First-principles data

Q: What does r²SCAN give for trigonal B1 In1 N1 Sb1 [P3m1, No. 156]?
A: The formation energy is 0.36 eV per atom.

Task: estimate the TASK result for W3MoO12 [I4mm] (+2.4% uniaxial strain along [100], other dimensions held).
Answer: computed band gap 0.99 eV

Q: What does PET-OMat-S (machine-learned potential) give for Mg3PN3 [P63/mmc]?
A: The bulk modulus is 89 GPa.

Task: estimate the rev-vdW-DF2 result for B2PN [Amm2].
Answer: median energy of the optical transitions 3.362 eV